1. TiN (Fm-3m, no. 225), Nb dissolved, rich limits set by the pure elements or spontaneous vacancies, ignoring other compounds: optB86b-vdW on r2SCAN geometries (remark: not checked against measurements; this route is in doubt) Q_int (equilibrium, Ti-rich, from the most stable site) 11.31 eV, Q_int (equilibrium, N-rich, from the most stable site) 13.83 eV
2. MoN (Pnma, no. 62), Cd dissolved, rich limits set by the pure elements or spontaneous vacancies, ignoring other compounds: PBEsol on r2SCAN geometries (remark: not checked against measurements; the perfect host can distort, which makes this less sure; this route is in doubt) Q_int (equilibrium, Mo-rich, from the most stable site) 10.45 eV, Q_int (equilibrium, N-rich, from the most stable site) 11.52 eV
3. TaN (P-6m2, no. 187), V dissolved, rich limits set by the pure elements or spontaneous vacancies, ignoring other compounds: RPBE on r2SCAN geometries (remark: not checked against measurements) Q_int (equilibrium, Ta-rich, from the most stable site) 11.62 eV, Q_int (equilibrium, N-rich, from the most stable site) 13.51 eV
4. V2N (P-31m, no. 162), Ge dissolved, rich limits set by the pure elements or spontaneous vacancies, ignoring other compounds: RPBE on r2SCAN geometries (remark: not checked against measurements) Q_int (equilibrium, V-rich, from the most stable site) 3.49 eV, Q_int (equilibrium, N-rich, from the most stable site) 4.56 eV
5. Pd2Si (P-62m, no. 189), In dissolved, rich limits set by the pure elements or spontaneous vacancies, ignoring other compounds: optB86b-vdW on r2SCAN geometries (remark: not checked against measurements) Q_int (equilibrium, Pd-rich, from the most stable site) 4.76 eV, Q_int (equilibrium, Si-rich, from the most stable site) 3.10 eV
6. TiB2 (P6/mmm), dissolved Mn, rich limits set by the pure elements or spontaneous vacancies, ignoring other compounds: optB86b-vdW on r2SCAN geometries (remark: not checked against measurements; may not be converged with the cell's size; this route is in doubt) Q_int (equilibrium, Ti-rich, from the most stable site) 5.34 eV, Q_int (equilibrium, B-rich, from the most stable site) 8.63 eV
7. RuSi (Pm-3m, no. 221), Mo dissolved, rich limits set by the pure elements or spontaneous vacancies, ignoring other compounds: RPBE on r2SCAN geometries (remark: not checked against measurements; this route is in doubt) Q_int (equilibrium, Ru-rich, from the most stable site) 8.31 eV, Q_int (equilibrium, Si-rich, from the most stable site) 8.78 eV
8. TiSi2 (Cmcm, no. 63), Ru dissolved, rich limits set by the pure elements or spontaneous vacancies, ignoring other compounds: PBEsol on r2SCAN geometries (remark: not checked against measurements) Q_int (equilibrium, Ti-rich, from the most stable site) 5.19 eV, Q_int (equilibrium, Si-rich, from the most stable site) 4.37 eV
9. Ta4N5 (I4/m, no. 87), Na dissolved, rich limits set by the pure elements or spontaneous vacancies, ignoring other compounds: RPBE on r2SCAN geometries (remark: not checked against measurements; this route is in doubt) Q_int (equilibrium, Ta-rich, from the most stable site) 5.22 eV, Q_int (equilibrium, N-rich, from the most stable site) 6.13 eV
10. WN (Pm-3m), dissolved Re, rich limits set by the pure elements or spontaneous vacancies, ignoring other compounds: RPBE on r2SCAN geometries (remark: not checked against measurements) Q_int (equilibrium, W-rich, from the most stable site) 5.92 eV, Q_int (equilibrium, N-rich, from the most stable site) 6.39 eV
11. VN (P-6m2, no. 187), Mn dissolved, rich limits set by the pure elements or spontaneous vacancies, ignoring other compounds: DFT (r2SCAN) (remark: not checked against measurements; this route is in doubt) Q_int (equilibrium, V-rich, from the most stable site) 7.57 eV, Q_int (equilibrium, N-rich, from the most stable site) 10.28 eV
12. WC (P-6m2), dissolved Sn, rich limits set by the pure elements or spontaneous vacancies, ignoring other compounds: RPBE on r2SCAN geometries (remark: not checked against measurements) Q_int (equilibrium, W-rich, from the most stable site) 10.33 eV, Q_int (equilibrium, C-rich, from the most stable site) 10.73 eV
13. ZrB2 (P6/mmm, no. 191), Ge dissolved, rich limits set by the pure elements or spontaneous vacancies, ignoring other compounds: RPBE on r2SCAN geometries (remark: not checked against measurements; may not be converged with the cell's size; this route is in doubt) Q_int (equilibrium, Zr-rich, from the most stable site) 11.28 eV, Q_int (equilibrium, B-rich, from the most stable site) 10.06 eV
14. NiSi (Pnma, no. 62), Cr dissolved, rich limits set by the pure elements or spontaneous vacancies, ignoring other compounds: PBEsol on r2SCAN geometries (remark: not checked against measurements) Q_int (equilibrium, Ni-rich, from the most stable site) 3.59 eV, Q_int (equilibrium, Si-rich, from the most stable site) 4.65 eV
15. ZrSi2 (Cmcm), dissolved Mn, rich limits set by the pure elements or spontaneous vacancies, ignoring other compounds: RPBE on r2SCAN geometries (remark: not checked against measurements) Q_int (equilibrium, Zr-rich, from the most stable site) 3.65 eV, Q_int (equilibrium, Si-rich, from the most stable site) 3.65 eV
16. Hf (P63/mmc, no. 194), Rh dissolved: PBEsol on r2SCAN geometries (remark: the same calculation in r2SCAN missed its lab check) equilibrium interstitial diffusion activation energy Q, measured from its lowest-energy site 1.83 eV
17. TaC (Fm-3m), dissolved Re, rich limits set by the pure elements or spontaneous vacancies, ignoring other compounds: RPBE on r2SCAN geometries (remark: not checked against measurements) Q_int (equilibrium, Ta-rich, from the most stable site) 9.30 eV, Q_int (equilibrium, C-rich, from the most stable site) 9.71 eV